Simulation summary

With r2SCAN, we obtain for the fcc Al Σ11 (113)[1-10] symmetric tilt GB with Mg at the boundary (substituting for Al, 2.52 solute atoms per nm²) a shortest Mg-Al contact of 2.86 Å and an expansion normal to the boundary relative to the clean boundary of 0.09 Å.